[ωB97M-V (PySCF)] compound H3Si–OSiF3: Si-O bond energy = 5.861 eV, reaction energy with an F atom = -0.578 eV, reaction energy with a CF radical = -0.924 eV
[OrbMol (a learned potential, on PBE0 structures)] compound HF(H3SiO)Si–OH: Si-O bond energy = 5.862 eV, reaction energy with an F atom = -0.964 eV
[CCSD(T) at the basis limit] compound H2(H3C)Si–OSi(OH)3: Si-O bond energy = 5.949 eV, reaction energy with an F atom = -0.763 eV
[OrbMol (a learned potential, on PBE0 structures)] compound HF2Si–OCH3: Si-O bond energy = 5.306 eV, reaction energy with an F atom = -1.487 eV
[B3LYP-D4 (PySCF)] compound H2FSi–OH: Si-O bond energy = 5.442 eV, reaction energy with an F atom = -1.179 eV
[OrbMol (a learned potential, on PBE0 structures)] compound H2(H3SiO)Si–OH: Si-O bond energy = 5.619 eV, reaction energy with a CF radical = -2.203 eV
[B3LYP-D4 (PySCF)] compound H3Si–OH: Si-O bond energy = 5.047 eV, reaction energy with a CF radical = -1.975 eV